{"formula": "the gas-phase dissociative ionization e⁻ + 4-ClC6H4NH2 → C6H6N (SMILES Nc1cc[c]cc1) + Cl⁺ + 2 e⁻", "case": "parent molecule: 4-chloroaniline", "xc": "ωB97M-V//ωB97X-D3(BJ)", "0 K thermochemical limit for the reaction [eV]": 17.24}
{"formula": "GeCl4 adsorbed on the bare (0001) facet of Ru", "case": "coverage 0.99 per nm², reacted: split into GeCl (on Ru) and 3 × Cl (on Ru), 3 Ge-Cl bonds opened", "xc": "rev-vdW-DF2", "remark": "the same calculation in r2SCAN+rVV10 missed its lab check", "reactive adsorption energy E_ads vs. gas-phase adsorbate (more negative = stronger binding) [eV]": -5.79}
{"formula": "low-density amorphous InGaZnO4 (5.53 g/cm³)", "case": "In atom (neighbours O at 2.08, 2.09, 2.12, 2.16 and 2.18 Å; nearest metal Zn at 2.94 Å; 5.31 Å from the defect) at an O vacancy (charge +1; the missing O was bonded to 3 In and 1 Zn; nearest metals In at 1.9 Å, Zn at 2.2 Å, In at 2.5 Å, In at 2.8 Å and In at 2.9 Å)", "xc": "LAK on r²SCAN geometries", "remark": "a learned potential made the glass; this form is never the stable one in HSE06", "integrated s spin density within the atom's PAW sphere [electrons]": 0.005, "spin-up minus spin-down p occupancy of the atom's PAW sphere [electrons]": 0.003, "d contribution to the atomic spin moment inside the PAW sphere [electrons]": 0.001}
{"formula": "amorphous InGaZnO_x (In/Ga/Zn molar ratio 5/1/6)", "case": "Zn atom (neighbours O at 1.92, 1.97, 2.10 and 2.35 Å; H at 1.64 Å; nearest metal Zn at 2.78 Å; 1.64 Å from the defect) at an O vacancy holding two H (charge 0; as two H on metals; the missing O was bonded to 1 In and 3 Zn; nearest metals Zn at 1.9 Å, Zn at 1.9 Å, In at 2.1 Å, Zn at 2.2 Å and In at 3.6 Å)", "xc": "HSE06 ΔSCF on r²SCAN geometries", "remark": "not checked against measurements; a learned potential made the glass", "zinc 2p core-level binding energy minus its mean value in the film without defects [eV]": -0.04}
{"formula": "gaseous SiMeBr3⁻", "case": "doublet, anion of: tribromo(methyl)silane", "xc": "ωB97X-D3(BJ)", "E_ZPE [eV]": 1.088, "minimum harmonic frequency ω_min [cm^-1]": 55, "ω_max (harmonic) [cm^-1]": 3165}
{"formula": "Y/Ta co-substituted Pca2₁ ZrO2 (Y on 12.5% of cation sites, Ta on 12.5% of cation sites)", "case": "zero stress, single Zr24Y4Ta4O64 SQS cell, homogeneous polarization switching with polar and spacer layers interchanged", "xc": "LDA", "remark": "not checked against measurements", "ΔE between final and initial polarization states, E_final − E_initial, with dopants kept on their original sites [meV per formula unit]": -5.7, "c-axis spontaneous polarization, half the polarization change on switching [μC/cm2]": 55.4}
{"formula": "the sublimation 2 ZnCl2(s) → Zn2Cl4(g)", "case": "framework structure, space group I-42d, 2 formula units per primitive cell", "xc": "r²SCAN+rVV10//rev-vdW-DF2", "remark": "the same calculation in rev-vdW-DF2 missed its lab check on differences between like compounds", "static sublimation energy without vibrational contributions [kJ mol⁻¹]": 216.8, "molar sublimation enthalpy Δ_subH_m(298 K) [kJ mol⁻¹]": 211.9}
{"formula": "diamond cubic Si", "sg": "Fd-3m", "case": "Mn on Si's site, charge 0, spin 3/2, about C3v symmetry, nucleus: Si with 3 Si at 2.33 to 2.34 Å and 1 Mn at 2.42 Å, 2.42 Å from the atom with the most spin", "xc": "r²SCAN on HSE06 geometries", "remark": "may be spin-contaminated", "N↑ − N↓ in the atom's Voronoi cell [electrons]": 0.030}
{"formula": "gas-phase reaction e + HONO → OH⁺ + NO + 2e", "case": "parent molecule: nitrous acid", "xc": "CCSD(T)//ωB97X-D3(BJ)", "0 K thermochemical limit for the reaction [eV]": 14.93}
{"formula": "self-trapped hole center in the peroxide configuration (q = +2) in amorphous In-Ga-Zn oxide (10:1:1 cation ratio)", "case": "on atoms at most a few Å from an O site at the VB maximum, starting bond distances to Zn/In/In = 1.87/2.05/2.32 Å, EC − EF = 0, ref. perfect film", "xc": "DD-PBE0", "remark": "a learned potential made the glass; not checked against measurements, and a related check on crystals missed; one site in one model", "energy of formation for charge state +2 [eV]": 2.81}
{"formula": "the reaction SiBr4* → SiBr3* + Br* on Si-terminated TaSi2(10-12)", "xc": "r²SCAN+rVV10//rev-vdW-DF2", "remark": "the same calculation in rev-vdW-DF2 missed its lab check", "activation energy from the adsorbed reactant [eV]": 0.42, "transition-state energy relative to the gas-phase reactant [eV]": -0.11}
{"formula": "SiO2 (amorphous, surface OH: 4.1 nm⁻²)", "case": "band of the N-C stretch of CH3 bonded to N (mixed with the C-C stretch of CH3 bonded to C; the lower in wavenumber of 2 such; 2 modes per cell) at the reacting site before the step O-H* + O-Hf(NEtMe)3* → (O)2Hf(NEtMe)2* + HNEtMe (earlier: Hf(NEtMe)4 binds at O-H and loses NEtMe as HNEtMe), 1.5 nm² supercell", "xc": "rev-vdW-DF2", "remark": "such values missed their lab check in r2SCAN+rVV10; one small patch, and a learned potential made the glass", "intensity-weighted average harmonic wavenumber [cm^-1]": 985}
{"formula": "gaseous Ti(OEt)4⁺", "case": "doublet, cation of: tetraethoxotitanium", "xc": "ωB97X-D3(BJ)", "E_ZPE [eV]": 7.641}
{"formula": "second transition state in the aqueous cleavage of the Si-O bond of Si(OSi(OH)3)2(OH)-OSi(OH)3 (a cluster model of SiO2) by acid hydrolysis with H3O⁺", "case": "3 further explicit waters, etchant at 1 mol/L, associative path; at this point: H transfer", "xc": "B3LYP-D4/C-PCM", "Si–O distance to the leaving group [angstrom]": 1.861, "modulus of the imaginary frequency ωi [cm^-1]": 555}
{"formula": "phosphosilicate glass with one P to eight Si (modelled as Si32P4O74)", "case": "reaction Si-O + H2 → Si-H + H-O of one molecule with one Si-O bond, at one 1.63 Å bond picked for a low product, with the attacked Si bonded to 4 O, and the leaving O to 2 Si at an angle of 156° to the bond", "xc": "PBE0-D3(BJ) on r²SCAN+rVV10 geometries", "remark": "the glass is a bond-switching model", "theoretical gamma-point energy gap of the simulation cell before exposure to the molecule [eV]": 7.85, "theoretical zone-center band gap of the supercell with the intact molecule next to the reaction site [eV]": 7.89, "theoretical Γ-point band gap of the cell at the transition state [eV]": 7.73, "theoretical Eg(Γ) of the product cell [eV]": 7.91}
{"formula": "intermetallic Ni2Al3", "sg": "P-3m1", "case": "Ni-rich by 0.2 at.%", "xc": "PBEsol + dilute-defect thermodynamics", "remark": "the same calculation in r2SCAN missed its lab check on diffusion in compounds; a lower path may exist", "effective activation energy for diffusion in the basal plane via the Al antisite-vacancy pair at 300 °C (formation + migration) [eV]": 4.61, "effective activation energy for diffusion in the basal plane via the Ni antisite-vacancy pair at 300 °C (formation + migration) [eV]": 5.28, "Q_eff for basal-plane diffusion via divacancies at 300 °C, E_f + Em [eV]": 4.67}